Calculated properties

formula & symmetry & functional & result \\
\hline
orthorhombic BaPuO3 & - & r2SCAN+U & electric field gradient (EFG) V_zz at barium nuclei -7.11 ×10²¹ V/m²; Ba quadrupolar asymmetry parameter η_Q 0.46; absolute value of the nuclear quadrupole coupling constant of barium 40.6 MHz; maximum barium nuclear quadrupole resonance (NQR) frequency 21.0 MHz \\
Hf3Zr3CrBi2 & P-62m & DFT (r2SCAN) & electric field gradient (EFG) V_zz at hafnium nuclei -6.31 ×10²¹ V/m²; Hf quadrupolar asymmetry parameter η_Q 0.46; absolute value of the nuclear quadrupole coupling constant of hafnium 514 MHz; maximum hafnium nuclear quadrupole resonance (NQR) frequency 108 MHz; electric field gradient (EFG) V_zz at zirconium nuclei -7.49 ×10²¹ V/m²; Zr quadrupolar asymmetry parameter η_Q 0.65 \\
AlPTe4 & P-42c & r2SCAN+rVV10 & electric field gradient (EFG) V_zz at aluminum nuclei -1.01 ×10²¹ V/m²; Al quadrupolar asymmetry parameter η_Q 0.77; absolute value of the nuclear quadrupole coupling constant of aluminum 3.57 MHz; maximum aluminum nuclear quadrupole resonance (NQR) frequency 0.979 MHz; electric field gradient (EFG) V_zz at phosphorus nuclei -0.51 ×10²¹ V/m²; P quadrupolar asymmetry parameter η_Q 0.02 \\
Ba2CaCu3F14 & C2/c & DFT (r2SCAN) & electric field gradient (EFG) V_zz at barium nuclei 4.46 ×10²¹ V/m²; Ba quadrupolar asymmetry parameter η_Q 0.56; absolute value of the nuclear quadrupole coupling constant of barium 25.5 MHz; maximum barium nuclear quadrupole resonance (NQR) frequency 13.4 MHz; electric field gradient (EFG) V_zz at calcium nuclei 2.28 ×10²¹ V/m²; Ca quadrupolar asymmetry parameter η_Q 0.88 \\
CaFe2AsP & I4mm & DFT (r2SCAN) & electric field gradient (EFG) V_zz at arsenic nuclei -3.12 ×10²¹ V/m²; As quadrupolar asymmetry parameter η_Q 0.57; absolute value of the nuclear quadrupole coupling constant of arsenic 23.4 MHz; maximum arsenic nuclear quadrupole resonance (NQR) frequency 12.3 MHz; electric field gradient (EFG) V_zz at phosphorus nuclei -0.79 ×10²¹ V/m²; P quadrupolar asymmetry parameter η_Q 0.79 \\
LiHo3Ge2O8F2 & C2/c & DFT (r2SCAN) & electric field gradient (EFG) V_zz at lithium nuclei 0.30 ×10²¹ V/m²; Li quadrupolar asymmetry parameter η_Q 0.14; absolute value of the nuclear quadrupole coupling constant of lithium 0.292 MHz; maximum lithium nuclear quadrupole resonance (NQR) frequency 0.146 MHz; electric field gradient (EFG) V_zz at germanium nuclei 7.22 ×10²¹ V/m²; Ge quadrupolar asymmetry parameter η_Q 0.45 \\
Cr(NH3)4ICl2 & C2/m & r2SCAN+U+rVV10 & electric field gradient (EFG) V_zz at chlorine nuclei 10.5 ×10²¹ V/m²; Cl quadrupolar asymmetry parameter η_Q 0.12; absolute value of the nuclear quadrupole coupling constant of chlorine 20.8 MHz; maximum chlorine nuclear quadrupole resonance (NQR) frequency 10.4 MHz \\
Y2Cu3Al9 & C2/c & DFT (r2SCAN) & electric field gradient (EFG) V_zz at yttrium nuclei -1.99 ×10²¹ V/m²; Y quadrupolar asymmetry parameter η_Q 0.27 \\
Y3Pt2Ag & Cmmm & DFT (r2SCAN) & electric field gradient (EFG) V_zz at silver nuclei -2.91 ×10²¹ V/m²; Ag quadrupolar asymmetry parameter η_Q 0.72 \\
C17H15ClCuN2O2 & P-1 & r2SCAN+rVV10 & electric field gradient (EFG) V_zz at copper nuclei -12.7 ×10²¹ V/m²; Cu quadrupolar asymmetry parameter η_Q 0.16; absolute value of the nuclear quadrupole coupling constant of copper 67.8 MHz; maximum copper nuclear quadrupole resonance (NQR) frequency 34.0 MHz; electric field gradient (EFG) V_zz at chlorine nuclei 5.00 ×10²¹ V/m²; Cl quadrupolar asymmetry parameter η_Q 0.18 \\
Y2Pt4ZnAl3 & P-4m2 & DFT (r2SCAN) & electric field gradient (EFG) V_zz at yttrium nuclei 5.26 ×10²¹ V/m²; Y quadrupolar asymmetry parameter η_Q 0.08; electric field gradient (EFG) V_zz at zinc nuclei -1.76 ×10²¹ V/m²; Zn quadrupolar asymmetry parameter η_Q 0.00; absolute value of the nuclear quadrupole coupling constant of zinc 5.18 MHz; maximum zinc nuclear quadrupole resonance (NQR) frequency 1.55 MHz \\
Na5AgI6 & C2/m & r2SCAN+rVV10 & electric field gradient (EFG) V_zz at silver nuclei -0.47 ×10²¹ V/m²; Ag quadrupolar asymmetry parameter η_Q 0.17 \\
Sc8Mg & Fmmm & DFT (r2SCAN) & electric field gradient (EFG) V_zz at magnesium nuclei -0.23 ×10²¹ V/m²; Mg quadrupolar asymmetry parameter η_Q 0.20; absolute value of the nuclear quadrupole coupling constant of magnesium 1.12 MHz; maximum magnesium nuclear quadrupole resonance (NQR) frequency 0.334 MHz \\
Y2Ir3ZnGe4 & P-4m2 & DFT (r2SCAN) & electric field gradient (EFG) V_zz at yttrium nuclei 3.99 ×10²¹ V/m²; Y quadrupolar asymmetry parameter η_Q 0.40; electric field gradient (EFG) V_zz at zinc nuclei 1.31 ×10²¹ V/m²; Zn quadrupolar asymmetry parameter η_Q 0.00; absolute value of the nuclear quadrupole coupling constant of zinc 3.87 MHz; maximum zinc nuclear quadrupole resonance (NQR) frequency 1.16 MHz \\
Ba2FeUO6 & Fm-3m & r2SCAN+U & electric field gradient (EFG) V_zz at barium nuclei 0.00 ×10²¹ V/m²; electric field gradient (EFG) V_zz at iron nuclei 0.00 ×10²¹ V/m²; electric field gradient (EFG) V_zz at uranium nuclei 0.00 ×10²¹ V/m²; electric field gradient (EFG) V_zz at oxygen nuclei 2.34 ×10²¹ V/m²; O quadrupolar asymmetry parameter η_Q 0.00; absolute value of the nuclear quadrupole coupling constant of oxygen 1.45 MHz \\
AcCr4Am3O12 & Pm & r2SCAN+U & electric field gradient (EFG) V_zz at actinium nuclei 29.1 ×10²¹ V/m²; Ac quadrupolar asymmetry parameter η_Q 0.05 \\